cubic perovskite MoBaO3 in No. 221; GGA-PBEsol; volume: 12.9 A^3/atom
BeNF7 in No. 36; r2SCAN+rVV10; volume: 11.9 A^3/atom